- wurtzite gallium nitride, complex of a silicon-on-gallium substitution and a lithium-on-gallium substitution (Si_Ga–Li_Ga), charge +1, spin 1, about C1 symmetry, nucleus: Ga with 4 N at 1.92 to 1.95 Å, 1.95 Å from the atom with the most spin: DD-PBE0 on HSE06 geometries CQ(⁶⁹Ga) 12.9 MHz, N↑ − N↓ in the atom's Voronoi cell -0.006 electrons